Simulation summary

Nb6SnPb in Pm-3 / AM05 / electronic density of states near the Fermi level (within about 0.4 eV): 1.197 states/eV per atom
CaNb₁₁Au₄ in C2, middle impurity pair / PBEsol / electronic density of states near the Fermi level (within about 0.4 eV): 1.001 states/eV per atom / defect–defect interaction energy (negative if attractive): -0.151 eV
SrRh₂P₂ in I4/mmm, point defect As_P, sublattice concentration 1/10 / r2SCAN / electronic density of states near the Fermi level (within about 0.4 eV): 0.625 states/eV per atom
La₂Pt₄Zn₃Al in P4̄m2, neutral point defect Zn_La, 30-atom simulation cell / PBEsol / electronic density of states near the Fermi level (within about 0.4 eV): 0.494 states/eV per atom
Ca₂Sc₃Se₆ in C2/m / AM05 / electronic density of states near the Fermi level (within about 0.4 eV): 0.358 states/eV per atom
α-tungsten diphosphide, point defect Bi_P (6-fold site), sublattice concentration 1/24 / r2SCAN+SOC / electronic density of states near the Fermi level (within about 0.4 eV): 0.321 states/eV per atom
Sc₈FeCu₂ in C2/m, neutral point defect Scᵢ, 33-atom simulation cell / LDA / electronic density of states near the Fermi level (within about 0.4 eV): 0.941 states/eV per atom
RuCu₃Al₈ in Pm3̄m / HSE06 / electronic density of states near the Fermi level (within about 0.4 eV): 0.317 states/eV per atom
NbMoSi in P-62m, Mn substituting for Mo, 11.1% Mn / r2SCAN / electronic density of states near the Fermi level (within about 0.4 eV): 0.376 states/eV per atom
Zr₂Al₂Si₂C₅ in R3̄m, point defect O_C (4-fold site), sublattice concentration 1/15 / MS-PBEl / electronic density of states near the Fermi level (within about 0.4 eV): 0.153 states/eV per atom
BaIrRhB2 in I-4m2, S substituting for B, 1 in 10 / vdW-DF3-opt2 / electronic density of states near the Fermi level (within about 0.4 eV): 0.322 states/eV per atom
TiNbMo₅ in Fmm2, point defect Cr_Mo (site 4 of 5), 5% Cr doping / HSE06 / electronic density of states near the Fermi level (within about 0.4 eV): 0.628 states/eV per atom
RhCu₂In in P4/mmm, point defect Hg_In, sublattice concentration 1/8 / r2SCAN+SOC / electronic density of states near the Fermi level (within about 0.4 eV): 0.281 states/eV per atom
AlInB₄N₂Sb₄ in Cm / LDA (remark: doubtful: the average over energy may be far from the value at the Fermi level itself, and can even change the other way) / electronic density of states near the Fermi level (within about 0.4 eV): 0.116 states/eV per atom
infinite-layer barium cuprate, point defect Se_O, sublattice concentration 1/16 / HISS / electronic density of states near the Fermi level (within about 0.4 eV): 0.163 states/eV per atom
ZrPtSi in P6₃mc, neutral point defect V_Pt, 36-atom simulation cell / HSE06 / electronic density of states near the Fermi level (within about 0.4 eV): 0.184 states/eV per atom